Computed values

β-Si₃N₄(0001) with mixed OH/NH termination (6.0 and 6.0 groups per nm², respectively), reaction Ru(acac)2(CO)2 → Ru(acac)2(CO)* + CO (Ru(acac)2(CO)2 = bis(acetylacetonato)dicarbonylruthenium), at a gas pressure of 10 Pa, in a 1.50 nm² simulation cell
functional: transition-state theory on optB88-vdW//r2SCAN+rVV10
remark: r2SCAN+rVV10 missed its lab check on sticking probabilities; a lower path may exist; the saddle may be that of another motion; the slab has a lower form; with estimated vibrations
log10 of the net rate per site in s⁻¹ at 150 °C, for this reaction in the absence of competing ones: -14.5
log10 of the net rate per site in s⁻¹ at 250 °C, for this reaction in the absence of competing ones: -12.2
log10 of the net rate per site in s⁻¹ at 350 °C, for this reaction in the absence of competing ones: -10.7
log10 of the net rate per site in s⁻¹ at 450 °C, for this reaction in the absence of competing ones: -9.5

amorphous Al2O3 with 7.2 OH per nm², reaction [C5HF6O2]* + Mo(CO)6 → [C5HF6O2]Mo(CO)5* + CO at a full inhibitor layer of hexafluoroacetylacetone (enol) (bound by Hhfac + OH* → C5HO2F6* + H2O; 2.7 per nm²), 1.11 nm² cell, gas at 10 Pa
functional: transition-state theory on HSE06-D3(BJ)//r2SCAN+rVV10
remark: not checked against measurements; from a constrained structure, not a true saddle; one patch of a glass that a learned potential made; the slab has a lower form; with estimated vibrations
log10 of the net rate per site in s⁻¹ at 150 °C, for this reaction in the absence of competing ones: -19.9
log10 of the net rate per site in s⁻¹ at 250 °C, for this reaction in the absence of competing ones: -16.2
log10 of the net rate per site in s⁻¹ at 350 °C, for this reaction in the absence of competing ones: -13.6

clean ruthenium (0001) surface, reaction Ta(NMe2)5 → Ta(NMe2)4* + NMe2* (Ta(NMe2)5 = pentakis(dimethylamido)tantalum) at a full inhibitor layer of acetic acid (bound by AcOH → C2H3O2* + ½ H2; 7.6 per nm²), less one molecule per cell,, at a gas pressure of 10 Pa, in a 1.57 nm² simulation cell
functional: transition-state theory on rev-vdW-DF2//r2SCAN+rVV10
remark: not checked against measurements; a surface atom is drawn up, over an unknown barrier; from a constrained structure, not a true saddle; the final products' energy is unknown; with estimated vibrations
log10 of the net rate per site in s⁻¹ at 150 °C, for this reaction in the absence of competing ones: -84.4
log10 of the net rate per site in s⁻¹ at 250 °C, for this reaction in the absence of competing ones: -69.6
log10 of the net rate per site in s⁻¹ at 350 °C, for this reaction in the absence of competing ones: -59.5

amorphous SiO₂ with 4.1 OH/nm², reaction Ru(acac)2(CO)2 → Ru(acac)2(CO)* + CO (Ru(acac)2(CO)2 = bis(acetylacetonato)dicarbonylruthenium), at a gas pressure of 10 Pa, in a 1.45 nm² simulation cell
functional: transition-state theory on rev-vdW-DF2//r2SCAN+rVV10
remark: this method missed its lab check on sticking probabilities; one patch of a glass that a learned potential made; the slab has a lower form; with estimated vibrations
log10 of the net rate per site in s⁻¹ at 150 °C, for this reaction in the absence of competing ones: -15.1
log10 of the net rate per site in s⁻¹ at 250 °C, for this reaction in the absence of competing ones: -12.9
log10 of the net rate per site in s⁻¹ at 350 °C, for this reaction in the absence of competing ones: -11.5
log10 of the net rate per site in s⁻¹ at 450 °C, for this reaction in the absence of competing ones: -10.4

clean copper (111) surface, reaction Ru(EtCp)2 → Ru(EtCp)* + EtCp* (Ru(EtCp)2 = bis(ethylcyclopentadienyl)ruthenium) at a full inhibitor layer of 1,3-dimethylimidazol-2-ylidene (bound by IMe → C5H7N2* + ½ H2; 3.4 per nm²), at a gas pressure of 10 Pa, in a 1.48 nm² simulation cell
functional: transition-state theory on r2SCAN+rVV10
remark: not checked against measurements; a surface atom is drawn up, over an unknown barrier; from a constrained structure, not a true saddle; the final products' energy is unknown; with estimated vibrations
log10 of the net rate per site in s⁻¹ at 150 °C, for this reaction in the absence of competing ones: -42.3
log10 of the net rate per site in s⁻¹ at 250 °C, for this reaction in the absence of competing ones: -34.3
log10 of the net rate per site in s⁻¹ at 350 °C, for this reaction in the absence of competing ones: -28.8

TiN (100), bare, reaction Ru(tmm)(CO)3 → Ru(tmm)(CO)2* + CO* (Ru(tmm)(CO)3 = tricarbonyl(trimethylenemethane)ruthenium) at a full inhibitor layer of hexafluoroacetylacetone (enol) (bound by Hhfac → C5HO2F6* + ½ H2; 2.8 per nm²), at a gas pressure of 10 Pa, in a 1.78 nm² simulation cell
functional: transition-state theory on rev-vdW-DF2//r2SCAN+rVV10
remark: not checked against measurements; from a constrained structure, not a true saddle; its electronic state is in doubt; the final products' energy is unknown; with estimated vibrations
log10 of the net rate per site in s⁻¹ at 150 °C, for this reaction in the absence of competing ones: -47.1
log10 of the net rate per site in s⁻¹ at 250 °C, for this reaction in the absence of competing ones: -38.6
log10 of the net rate per site in s⁻¹ at 350 °C, for this reaction in the absence of competing ones: -32.7

clean tungsten (110) surface, reaction MoOF4 → MoOF3* + F* at a full inhibitor layer of acetylacetone (enol) (bound by Hacac → C5H7O2* + ½ H2; 2.7 per nm²), at a gas pressure of 10 Pa, in a 1.48 nm² simulation cell
functional: transition-state theory on r2SCAN+rVV10
remark: not checked against measurements; other bonds change too; the adsorbed precursor is ionized, so this holds only at about one per cell; the product can fall back, so it assumes a further step that takes 1 s; with estimated vibrations
log10 of the net rate per site in s⁻¹ at 250 °C, for this reaction in the absence of competing ones: 4.2
log10 of the net rate per site in s⁻¹ at 400 °C, for this reaction in the absence of competing ones: 4.0
log10 of the net rate per site in s⁻¹ at 550 °C, for this reaction in the absence of competing ones: 1.3

amorphous HfO₂ with 6.7 OH/nm², reaction O-H* + Ru(tmm)(CO)3 → O-Ru(CO)3(tmm·H)* (Ru(tmm)(CO)3 = tricarbonyl(trimethylenemethane)ruthenium) at a full inhibitor layer of (dimethylamino)trimethylsilane (bound by SiMe3(NMe2) + H* → SiC3H9* + C2H7N; 2.5 per nm²), less one molecule per cell,, at a gas pressure of 10 Pa, in a 1.19 nm² simulation cell
functional: transition-state theory on ωB97M-V//r2SCAN+rVV10
remark: not checked against measurements; one patch of a glass that a learned potential made; the product can fall back, so it assumes a further step that takes 1 s; with estimated vibrations
log10 of the net rate per site in s⁻¹ at 150 °C, for this reaction in the absence of competing ones: -14.9
log10 of the net rate per site in s⁻¹ at 250 °C, for this reaction in the absence of competing ones: -12.6
log10 of the net rate per site in s⁻¹ at 350 °C, for this reaction in the absence of competing ones: -12.4

hydroxylated (1̄11) surface of monoclinic ZrO₂, with 4.5 bridging OH groups per nm², reaction C5H7O2* + H2O → Hacac + OH* at a full inhibitor layer of acetylacetone (enol) (bound by Hacac + OH* → C5H7O2* + H2O; 3.0 per nm²), at a gas pressure of 10 Pa, in a 1.33 nm² simulation cell
functional: transition-state theory on HSE06-D3(BJ)//r2SCAN+rVV10
remark: r2SCAN+rVV10 missed its lab check on layers' densities and losses; an upper limit; the loss may only thin the layer
log10 of the net rate per site in s⁻¹ at 150 °C, for this reaction in the absence of competing ones: -10.5
log10 of the net rate per site in s⁻¹ at 250 °C, for this reaction in the absence of competing ones: -8.5
log10 of the net rate per site in s⁻¹ at 350 °C, for this reaction in the absence of competing ones: -7.1
log10 of the net rate per site in s⁻¹ at 450 °C, for this reaction in the absence of competing ones: -6.0

clean molybdenum (110) surface, reaction [C4H9S]* + Mo(MeCp)(CO)2(NO) → [C4H9S]Mo(MeCp)(CO)(NO)* + CO (Mo(MeCp)(CO)2(NO) = dicarbonyl(methylcyclopentadienyl)(nitrosyl)molybdenum) at a full inhibitor layer of butanethiol (bound by BuSH → C4H9S* + ½ H2; 5.9 per nm²), less one molecule per cell,, at a gas pressure of 10 Pa, in a 1.54 nm² simulation cell
functional: transition-state theory on optB88-vdW//r2SCAN+rVV10
remark: not checked against measurements; from a constrained structure, not a true saddle; other bonds change too; the top may be a constrained point on the way into the layer; with estimated vibrations
log10 of the net rate per site in s⁻¹ at 150 °C, for this reaction in the absence of competing ones: -22.5
log10 of the net rate per site in s⁻¹ at 250 °C, for this reaction in the absence of competing ones: -19.0
log10 of the net rate per site in s⁻¹ at 350 °C, for this reaction in the absence of competing ones: -16.7

amorphous TiO₂ with 4.1 OH/nm², reaction Ru(tmm)(CO)3 → Ru(tmm)(CO)2* + CO (Ru(tmm)(CO)3 = tricarbonyl(trimethylenemethane)ruthenium) at a full inhibitor layer of pyridine (bound by pyridine + H* → C5H6N*; 1.4 per nm²), at a gas pressure of 10 Pa, in a 1.46 nm² simulation cell
functional: transition-state theory on rev-vdW-DF2//r2SCAN+rVV10
remark: not checked against measurements; an unconfirmed saddle; one patch of a glass that a learned potential made; the reference layer relaxed to a lower form; the separated products may be too high; with estimated vibrations
log10 of the net rate per site in s⁻¹ at 150 °C, for this reaction in the absence of competing ones: -14.9
log10 of the net rate per site in s⁻¹ at 250 °C, for this reaction in the absence of competing ones: -12.2
log10 of the net rate per site in s⁻¹ at 350 °C, for this reaction in the absence of competing ones: -10.4

bare C54-TiSi2(001), reaction Ru(tmm)(CO)3 → Ru(tmm)(CO)2* + CO* (Ru(tmm)(CO)3 = tricarbonyl(trimethylenemethane)ruthenium) at a full inhibitor layer of aniline (bound by aniline → C6H6N* + H*; 4.5 per nm²), less one molecule per cell,, 1.57 nm² cell, gas at 10 Pa
functional: transition-state theory on optB88-vdW//r2SCAN+rVV10
remark: not checked against measurements; a spectator ligand has slipped on or left its metal; from a constrained structure, not a true saddle; other bonds change too; the inhibitors move aside, over an unknown barrier; the product can fall back, so it assumes a further step that takes 1 s; the slab has a lower form; the top may be a constrained point on the way into the layer; with estimated vibrations
log10 of the net rate per site in s⁻¹ at 150 °C, for this reaction in the absence of competing ones: -21.1
log10 of the net rate per site in s⁻¹ at 250 °C, for this reaction in the absence of competing ones: -20.0
log10 of the net rate per site in s⁻¹ at 350 °C, for this reaction in the absence of competing ones: -19.2

(0001) surface of wurtzite CoO bearing 5.7 bridging OH groups per square nanometre, representing cobalt native oxide, reaction [C2H3O2]* + MoCl5 → Cl* + [C2H3O2]MoCl4* at a full inhibitor layer of acetic acid (bound by AcOH + OH* → C2H3O2* + H2O; 5.7 per nm²), less one molecule per cell,, at a gas pressure of 10 Pa, in a 1.40 nm² simulation cell
functional: transition-state theory on r2SCAN+rVV10
remark: not checked against measurements; from a constrained structure, not a true saddle; its electronic state is in doubt; other bonds change too; the product can fall back, so it assumes a further step that takes 1 s; with estimated vibrations
log10 of the net rate per site in s⁻¹ at 250 °C, for this reaction in the absence of competing ones: -2.4
log10 of the net rate per site in s⁻¹ at 400 °C, for this reaction in the absence of competing ones: -4.6
log10 of the net rate per site in s⁻¹ at 550 °C, for this reaction in the absence of competing ones: -6.2